Simulation summary

RPBE ΔSCF on r2SCAN+rVV10 geometries gives a surface Co atom (bonded to 9 Co, and to Ti of the adsorbate; 0.1 Å below the adsorbate-free surface's top heavy atom) beside the adsorbed product of the step TiCl4 → TiCl3* + Cl* on bare Co(0001) (coverage 1.19 per nm²) (remark: its lab check passed, but had no case like this; its calibration, in a metal, may not carry over; the product may have lower forms; about the mean of a spin-split line) a binding energy of the Co 2p3/2 photoemission line (zero at the Fermi level, calibrated using one measured line) of 778.51 eV.